compound, symmetry, method, remark, formation energy from the elements [eV/atom]
NiCoCu4Al6, "P2/m, no. 10", LDA, doubtful: it includes the strain energy of another functional's geometry, -0.27